Simulation summary

The neutral Al vacancy in AlCr2 (space group I4/mmm) (Al-rich) was studied in r2SCAN (remark: ends as Cr on Al's site beside a vacancy of Cr), where its change in net magnetic moment equals 0.3 μ_B.

Within r2SCAN, the neutral Si vacancy in Ru2Si (space group Pnma) (Si-rich) (remark: ends as Ru on Si's site beside a vacancy of Ru) is found to have a change in net magnetic moment of 0.0 μ_B.